Simulation summary

GGA-PBEsol gives Sr on the Y site in ThSi2-type YSi2 (I4_1/amd) (sublattice concentration 1/10) an electronic density of states near the Fermi level (within about 0.4 eV) of 0.429 states/eV per atom.
r²SCAN predicts that a neutral missing Ni atom in Sn3Ni2 (P6_3/mmc) (supercell of 30 atoms) has an electronic density of states near the Fermi level (within about 0.4 eV) of 0.347 states/eV per atom.
rev-vdW-DF2 predicts that As on the Se site (site 3 of 3) in PtTaSSe3 (P3m1) (sublattice concentration 1/12) has an electronic density of states near the Fermi level (within about 0.4 eV) of 0.488 states/eV per atom.
r2SCAN+SOC gives a neutral Ti-on-Si antisite in Rh2TiSi (I4/mmm) (supercell of 32 atoms) an electronic density of states near the Fermi level (within about 0.4 eV) of 0.427 states/eV per atom.
MS-PBEl predicts that a neutral Ru interstitial in LaTa2Ru3 (P4/mmm) (24-atom cell) has an electronic density of states near the Fermi level (within about 0.4 eV) of 0.610 states/eV per atom.
HSE predicts that Sn substituting for Mg (next to 12 Cu, 1 In and 3 Mg) in Mg3Cu8In (P3m1) (1 in 9) has an electronic density of states near the Fermi level (within about 0.4 eV) of 0.253 states/eV per atom.
r2SCAN+D3(BJ) gives In on the Hf site in Sn3HfS7Te (P3m1) (sublattice concentration 1/4) an electronic density of states near the Fermi level (within about 0.4 eV) of 0.204 states/eV per atom.
r²SCAN predicts that a neutral missing Pt atom in Al4Ni3Pt (I4/mmm) (supercell of 32 atoms) has an electronic density of states near the Fermi level (within about 0.4 eV) of 0.420 states/eV per atom.
HSE gives Si on the Al site in AlTi2N (P6_3/mmc) (sublattice concentration 1/8) an electronic density of states near the Fermi level (within about 0.4 eV) of 0.334 states/eV per atom.
TPSS gives Fe2Mn3Si3 (P6_3/mcm) an electronic density of states near the Fermi level (within about 0.4 eV) of 0.714 states/eV per atom, a spin polarisation in the vicinity of the Fermi level of -40.44 % and a largest on-site spin moment of 2.880 μB.
rev-vdW-DF2 gives Al5Ir (I4/mcm) an electronic density of states near the Fermi level (within about 0.4 eV) of 0.309 states/eV per atom.
HSE gives a neutral missing Ba atom (site 3 of 4) in AlAu3Ba4 (Pmm2) (supercell of 32 atoms) an electronic density of states near the Fermi level (within about 0.4 eV) of 0.623 states/eV per atom.
BEEF-vdW gives Co6BSn2 (Fm-3m) an electronic density of states near the Fermi level (within about 0.4 eV) of 1.171 states/eV per atom, a spin polarisation in the vicinity of the Fermi level of -38.29 % and a largest on-site spin moment of 0.589 μB.
r²SCAN gives PtCuSb (F-43m) an electronic density of states near the Fermi level (within about 0.4 eV) of 0.461 states/eV per atom.
DFT-LDA predicts that Ni3Co3FeMn (C2/m) has an electronic density of states near the Fermi level (within about 0.4 eV) of 1.363 states/eV per atom, a spin polarisation in the vicinity of the Fermi level of 4.39 % and a largest on-site spin moment of 2.533 μB.
HSE gives Rh on the Nb site in NbO (Pm-3m) (sublattice concentration 1/12) an electronic density of states near the Fermi level (within about 0.4 eV) of 0.271 states/eV per atom, a spin polarisation in the vicinity of the Fermi level of 5.18 %, a total magnetization of the cell of 1.371 μB and a largest on-site spin moment of 0.990 μB.
GGA-PBEsol gives neutral interstitial Cu in CuAg2BaF8 (I-4) (supercell of 24 atoms) an electronic density of states near the Fermi level (within about 0.4 eV) of 0.402 states/eV per atom, a spin polarisation in the vicinity of the Fermi level of -4.46 %, a total magnetization of the cell of 2.639 μB and a largest on-site spin moment of 0.710 μB.
r²SCAN predicts that NbWCo4 (P-3m1) has an electronic density of states near the Fermi level (within about 0.4 eV) of 1.414 states/eV per atom.
GGA-PBEsol predicts that Ge substituting for C (next to 3 Nb and 1 Si) in ZrNb2Si2C5 (P3m1) (1 in 20) has an electronic density of states near the Fermi level (within about 0.4 eV) of 0.298 states/eV per atom.
optPBE-vdW predicts that Al substituting for Mg in Mg2LaPd (Cmcm) (1 in 12) has an electronic density of states near the Fermi level (within about 0.4 eV) of 0.589 states/eV per atom.
rev-vdW-DF2 predicts that Zr on the Ta site in D022 Al3Ta (I4/mmm) (sublattice concentration 1/9) has an electronic density of states near the Fermi level (within about 0.4 eV) of 0.204 states/eV per atom.
r²SCAN gives NbSiSb (P4/nmm) an electronic density of states near the Fermi level (within about 0.4 eV) of 0.195 states/eV per atom.
GGA-PBEsol predicts that In5PdCa (P4/mmm) has an electronic density of states near the Fermi level (within about 0.4 eV) of 0.351 states/eV per atom.
r²SCAN predicts that Li on the Mg site in Ag3AuMg (C2/c) (sublattice concentration 1/6) has an electronic density of states near the Fermi level (within about 0.4 eV) of 0.254 states/eV per atom.